La-Mn-Rh compound LaMn2Rh3 (P6/mmm) | DFT-r2SCAN | real part of the dielectric function at 633 nm: -5.9 | ε″(633 nm): 22
vanadium chromium boride V3Cr2B6 (Cmmm) | DFT-r2SCAN | real part of the dielectric function at 633 nm: 1.3 | ε″(633 nm): 20
ordered Zr3In0.5Ga0.5 (P4/mmm) | DFT-r2SCAN | real part of the dielectric function at 633 nm: -1.6 | ε″(633 nm): 21
Zr2Ir5Ga (Pbam) | DFT-r2SCAN | real part of the dielectric function at 633 nm: 17 | ε″(633 nm): 22
Ca-Au-In compound CaAuIn5 (P4/mmm) | DFT-r2SCAN | real part of the dielectric function at 633 nm: -18 | ε″(633 nm): 22
Pt15Zn4Sn (P4/mmm) | DFT-r2SCAN | real part of the dielectric function at 633 nm: -5.2 | ε″(633 nm): 32
magnesium platinum gallium boride Mg2Pt5GaB2 (P4/mbm) | DFT-r2SCAN | real part of the dielectric function at 633 nm: -1.4 | ε″(633 nm): 19
barium bismuth antimonide BaBiSb (Cmcm) | r2SCAN+rVV10 | real part of the dielectric function at 633 nm: 1.0 | ε″(633 nm): 8.3
calcium copper germanide CaCuGe2 (Cmcm) | DFT-r2SCAN | real part of the dielectric function at 633 nm: 1.6 | ε″(633 nm): 11
Au-Zn-Ga compound AuZn4Ga (Imma) | DFT-r2SCAN | real part of the dielectric function at 633 nm: -16 | ε″(633 nm): 33
barium carbide Ba2C (P4/mmm) | DFT-r2SCAN | real part of the dielectric function at 633 nm: -2.2 | ε″(633 nm): 5.0
Ag-Zn compound Ag6Zn5 (C2/m) | DFT-r2SCAN | real part of the dielectric function at 633 nm: -20 | ε″(633 nm): 18
YZrPSe (R3m) | DFT-r2SCAN | real part of the dielectric function at 633 nm: 0.28 | ε″(633 nm): 9.3
rubidium thallium telluride Rb2Tl2Te3 (C2/m) | r2SCAN+rVV10 | real part of the dielectric function at 633 nm: 3.1 | ε″(633 nm): 3.6
Sr2CoReO6 (R-3) | r2SCAN+U | real part of the dielectric function at 633 nm: 6.9 | ε″(633 nm): 2.5
La-Au-In compound LaAu2In3 (C2/m) | DFT-r2SCAN | real part of the dielectric function at 633 nm: -11 | ε″(633 nm): 25
ordered Hf0.5Ti0.5Ni (R-3m) | DFT-r2SCAN | real part of the dielectric function at 633 nm: 3.5 | ε″(633 nm): 22
Zr6C2N (P42/mnm) | DFT-r2SCAN | real part of the dielectric function at 633 nm: 3.2 | ε″(633 nm): 13
Sc-Pt-Al compound Sc2PtAl3 (P63/mmc) | DFT-r2SCAN | real part of the dielectric function at 633 nm: 0.12 | ε″(633 nm): 21
Pd4Cu3Sb2 (C2/m) | DFT-r2SCAN | real part of the dielectric function at 633 nm: -4.1 | ε″(633 nm): 12
YScZr2N4 (Imma) | DFT-r2SCAN | real part of the dielectric function at 633 nm: -4.1 | ε″(633 nm): 0.98
Zr-Ag-In compound Zr2AgIn2 (C2/m) | DFT-r2SCAN | real part of the dielectric function at 633 nm: 1.9 | ε″(633 nm): 20
TaNiAs2 (P-3m1) | DFT-r2SCAN | real part of the dielectric function at 633 nm: 2.4 | ε″(633 nm): 25
dysprosium nickel carbide DyNiC2 (Amm2) | DFT-r2SCAN | real part of the dielectric function at 633 nm: 7.7 | ε″(633 nm): 17